Simulation summary

* Si(110) with a monolayer of H (one on each outermost Si atom), etch step (*Si)(*SiH)2Si(OH) + H2O(g) + H2O(g) → (*SiH)2Si(OH)2 + *SiH + H2O(g) (H2O breaking the Si-Si back bond, with a second H2O as the proton's relay), in-plane cell area of 1.25 nm²: HSE06-D3(BJ)//r²SCAN+rVV10 (remark: r2SCAN+rVV10 missed its lab check on barriers; a higher saddle may lie on the way) E<sub>act</sub> (adsorbed reactants → TS) 1.72 eV, E(TS) − E(separated reactants) 0.95 eV, E<sub>a</sub>,rev (from adsorbed products) 1.72 eV
* clean Ge(001)-2×1, reaction GeCl4(g) → GeCl3* + Cl* (dissociative adsorption; the two halves go to facing atoms of two dimer rows) at whichever two nearby dimer atoms give the lowest path (bare Ge and bare Ge), 2.56 nm² cell: HSE06-D3(BJ)//r²SCAN+rVV10 (remark: r2SCAN+rVV10 missed its lab check on barriers; a barrierless path may exist) barrier height referenced to the adsorbed state 0.20 eV, apparent activation energy (TS relative to the separated reactants) -0.45 eV, E<sub>a</sub>,rev 1.72 eV, overall energy barrier (largest rise from any state to a later one) 0.20 eV
* non-crystalline Si<sub>3</sub>N<sub>4</sub> with areal densities of 4.3 fluorine atoms/nm² and 4.3 NH groups/nm², etch step (*N)SiF3 + FNO(g) → *N(NO) + SiF4(g) (FNO breaking the last Si-N back bond; once the site has reacted with 2 HF), initial coordination shell of the reacting Si: 3 F at 1.57, 1.58 and 1.58 Å plus 1 N at 1.67 Å, scissile bond 1.67 Å, supercell area 1.16 nm²: HSE06-D3(BJ)//r²SCAN+rVV10 (remark: r2SCAN+rVV10 missed its lab check on barriers; a lower path may exist; its edge-sharing tetrahedra may be unusually reactive; one patch of a glass that a learned potential made; one site of one small amorphous model; the surface is metastable, as it has a lower form) E<sub>act</sub> (adsorbed reactants → TS) 0.55 eV, E(TS) − E(separated reactants) 0.26 eV, E<sub>a</sub>,rev (from adsorbed products) 1.52 eV, effective activation energy E<sub>a</sub>,eff (largest rise from any state to any subsequent state, desorption included) 0.58 eV
* bare copper(111), reaction [C6H4S]H* + RuO4 → [C6H4S]ORuO2(OH)* at a full inhibitor layer of benzenethiol (bound by PhSH → C6H5S* + ½ H2; 5.4 per nm²), supercell area of 1.48 nm²: rev-vdW-DF2//r²SCAN+rVV10 (remark: not checked against measurements; the adsorbed precursor is ionized, so this holds only at about one per cell) surface reaction barrier starting from the adsorbed state 0.91 eV
* bare cobalt(0001), reaction SiMe3(NMe2) → C5H14NSi* + H* (by C-H scission; SiMe3(NMe2) = (dimethylamino)trimethylsilane), supercell area of 0.84 nm²: rev-vdW-DF2//r²SCAN+rVV10 (remark: r2SCAN+rVV10 missed its lab check on barriers) surface reaction barrier starting from the adsorbed state 0.56 eV, apparent barrier (transition state vs. separated reactants) -0.29 eV
* a-SiO<sub>2</sub> with an OH site density of 4.1 sites/nm², reaction O-H* + HfCpCl3 → O-Hf(C5H5)Cl2* + HCl (HfCpCl3 = trichloro(cyclopentadienyl)hafnium), supercell area of 1.45 nm²: ωB97M-V//r²SCAN+rVV10 (remark: r2SCAN+rVV10 missed its lab check on barriers; a lower path may exist; one patch of a glass that a learned potential made; the slab has a lower form) surface reaction barrier starting from the adsorbed state 0.94 eV, apparent barrier (transition state vs. separated reactants) -0.35 eV
* unpassivated, adsorbate-free Si(001) surface, 2×1, reaction AsH3(g) → AsH2* + H* (dissociative adsorption; AsH2 goes to the Si atom and H to the C atom) at the two atoms of one dimer (bare Si and bare C), surface supercell of 2.36 nm²: rev-vdW-DF2//r²SCAN+rVV10 (remark: r2SCAN+rVV10 missed its lab check on barriers) barrier height referenced to the adsorbed state 0.55 eV, apparent activation energy (TS relative to the separated reactants) -0.01 eV, E<sub>a</sub>,rev 2.39 eV
* Si-rich a-SiN:H with 13 at.% H (Si<sub>52</sub>N<sub>56</sub>H<sub>16</sub> model), reaction Si-N + H2O → Si-OH + H-N of one molecule with one Si-N bond, one representative 1.75 Å bond, attacked Si coordinated by 1 H and 3 N, leaving N by 3 Si at 108° and 125° to that bond: r²SCAN+rVV10 (remark: barely checked against measurements; the glass is a bond-switching model; other bonds change too; probably about 0.2 eV too low, to judge by coupled cluster on molecules; the attacked bond doesn't fully break) activation energy E<sub>a</sub> from the lowest-energy pre-reaction state at the bond 1.87 eV
* clean (100) surface of TiN, reaction SiMe(NMe2)3 → C7H20N3Si* + H* (by C-H scission, on the surface's metal atoms; SiMe(NMe2)3 = tris(dimethylamino)(methyl)silane), supercell area of 1.16 nm²: RPBE//r²SCAN+rVV10 (remark: r2SCAN+rVV10 missed its lab check on barriers) surface reaction barrier starting from the adsorbed state 1.82 eV, apparent barrier (transition state vs. separated reactants) 3.12 eV
* hydroxylated α-Al<sub>2</sub>O<sub>3</sub>(0001) with 15.3 bridging OH/nm², reaction O-H* + O-SiH2(NHtBu)* → (O)2SiH2* + tBuNH2 (later ligand exchange; following O-H* + SiH2(NHtBu)2 → O-SiH2(NHtBu)* + tBuNH2; the grafted Si is bonded to one O of the surface), surface supercell of 1.37 nm²: ωB97M-V//r²SCAN+rVV10 (remark: r2SCAN+rVV10 missed its lab check on barriers; a higher saddle may lie on the way) barrier height 0.99 eV
* O-bound (ethylcyclopentadienyl)ruthenium fragment from the reaction of (EtCp)2Ru with surface O-H (byproduct EtCpH) on amorphous HfO<sub>2</sub> having 6.7 OH per nm², reaction Ru(EtCp)* + H2 → RuH(EtCp)* + H* (with that H on an atom that held the fragment), supercell area of 1.19 nm²: ωB97M-V//r²SCAN+rVV10 (remark: not checked against measurements; one patch of a glass that a learned potential made; the adsorbed molecule has a nearly broken bond; the reference surface relaxed to a lower form) surface reaction barrier starting from the adsorbed state 0.82 eV
* H-terminated Si(001)-(2×1), reaction BCl3(g) + H* → BCl2* + HCl(g) (exchange with a surface group; the two bonds swap partners) at a surface Ge atom next to Ge, surface supercell of 2.36 nm²: ωB97M-V//r²SCAN+rVV10 (remark: not checked against measurements) barrier height referenced to the adsorbed state 1.65 eV, apparent activation energy (TS relative to the separated reactants) 1.33 eV, E<sub>a</sub>,rev (from adsorbed products) 1.03 eV, E<sub>a</sub>,overall incl. desorption (largest energy increase from any state to a later one) 1.65 eV